First-principles data

Cl_O in the TiN(001)/a-HfO2/TiN(001) stack with 5.2 excess O per nm², N = 8.6×10¹³ cm⁻², a-HfO2 site coordinated to 4 Hf, 9.6 Å from the electrode's outermost plane at interface 1 by hybrid DFT (HSE06) (remark: one site in one model; not checked against measurements) => formation energy at the electrode's Fermi level (against Cl2 molecules and O2 molecules) 4.08 eV
a-SiO2 with an OH site density of 4.1 sites/nm², pentakis(dimethylamido)tantalum adsorbed on a full inhibitor layer of bis(dimethylamino)dimethylsilane (bound by SiMe2(NMe2)2 + H* → SiC4H12N* + C2H7N; 2.1 per nm²), less one molecule per cell,, cell footprint 1.45 nm² by r2SCAN+rVV10 (remark: one patch of a glass that a learned potential made; the reference layer relaxed to a lower form; the slab has a lower form) => shortest distance from the molecule's H to the surface's Si 2.74 Å, height of the precursor's Ta above the undisturbed layer's top heavy atom 1.0 Å, net Bader charge of the adsorbed molecule 0.02 e